Calculated properties

Calculations on the recoil ejection of SiO from the surface of Si$_{0.5}$Ge$_{0.5}$(100) (2×1), H-capped on every dimer atom, with 6.5 nm⁻² of extra O added (kick away from the surface along its normal, on SiO as a whole incl. bridging ligands, 1 Si-Ge, 2 Si-O and 1 O-Si anchoring bonds, Si 2.45 Å below the topmost atom, 1.22 nm² cell, 0 K) with r2SCAN meta-GGA (remark: Bader's method divides the host's own bonds unreliably) yield a net Bader charge of the kicked silicon atom prior to recoil of 2.58 e, an average Bader charge on the bonded Ge neighbours prior to recoil of -0.01 e and an average Bader charge on the bonded Si neighbours prior to recoil of 3.07 e.

With r2SCAN meta-GGA, we obtain for the recoil ejection of SiCl2 from the surface of initially clean Si(100)-p(2×2) (asymmetric dimers) with 8.5 Cl/nm² added (surface-normal impulse toward the vacuum on all of SiCl$_{2}$, linked to the slab by 2 Si–Si bonds, its Si located 3.57 Å below the uppermost atom, 1.18 nm² cell at 0 K) (remark: Bader's method divides the host's own bonds unreliably) a net Bader charge of the kicked silicon atom prior to recoil of 1.15 e and an average Bader charge on the bonded Si neighbours prior to recoil of 0.07 e.